- rhombohedral PtB2CrO6 [R-3, No. 148]: r2SCAN highest spin moment of any atom 2.960 μB